First-principles data

W₂MoTc (space group No. 225) / DFT-r2SCAN / net spin moment 0.0 μB per atom
NaHfF₅ (space group No. 15) / DFT-r2SCAN / cell volume per atom 16 Å^3/atom
Cs₂TiOF₄ (space group No. 129) / r2SCAN+rVV10 / net spin moment 0.0 μB per atom
K₂NaBi (space group No. 225) / r2SCAN+rVV10 / cell volume per atom 37 Å^3/atom
KCu₈Se₈ (space group No. 65), wavelength: 633, thickness: 10 / DFT-r2SCAN / variation of reflectance R with polarisation at 633 nm 50 points
Na₃PO₄ (tribasic sodium phosphate) (space group No. 62) / r2SCAN, of the electrons alone, at long wavelengths / refractive index 1.497 / Δn 0.008; vs lab value: Na3PO4 (P-421c): refractive index = 1.508 (at 589 nm, greatest principal value)
Na3HTe (space group Pm-3m) / DFT-r2SCAN / density 3.12 g/cm^3 / E_hull (compound itself excluded from the hull) -8 meV/atom / atomisation energy per atom 2.37 eV per atom
KZn₂ScTe₄ (space group No. 12) / DFT-r2SCAN / static dielectric constant ε0 15
K₂SnSeO₆ (space group No. 225), temperature: 300 / PET-OMAD, anharmonic (SCPH), static frequency at 300 K, on a structure that the potential relaxed and DFT didn't / static frequency of the lowest-lying zone-centre optic mode at room temperature by SCPH with a machine-learning interatomic potential 85 cm⁻¹
BaIrAs (space group No. 198) / DFT-r2SCAN / phonon-limited resistivity at room temperature along the most conductive direction (r2SCAN) 53.36 μΩ-cm / maximum-to-minimum directional resistivity ratio from the r²SCAN functional 1 / phonon contribution to the resistivity at 77 K (Ziman formula, r2SCAN meta-GGA) 9.59 μΩ-cm / temperature coefficient of the phonon-limited resistivity at room temperature in r2SCAN 0.355 % per K / τ_Drude (300 K, r2SCAN) 16.3 fs / unscreened plasma frequency ωp from the r²SCAN functional 2.37 eV
dolomite-type SrSn(BO₃)₂ / DFT-HSE06 / calculated band gap 5.8 eV
SrPdSi (space group No. 198) / DFT-r2SCAN / ρ(300 K) 29 μΩ-cm
KThAu2Ge2 (space group P-3m1) / DFT-PBEsol / net spin moment 0.0 μB per atom
CrP₄ (chromium tetraphosphide) (space group No. 15) / DFT-r2SCAN / formation energy per atom -0.3 eV per atom
ThPI (space group No. 129) / r2SCAN+rVV10 / cell volume per atom 30 Å^3/atom
Ga₃GeS₃ (space group No. 166) / r2SCAN+D4 (remark: or more) / effective hole mass mh* along the direction of largest mass 50 m₀